HgInAlO4 (Cm) was studied in revTPSS (remark: doubtful: the gap is so narrow that the bands may be crossed or inverted), where its calculated band gap Eg equals 0.1 eV.
TiTaNi2Al4 (Pmm2) was studied in RPBE, where its calculated band gap Eg equals 0.0 eV.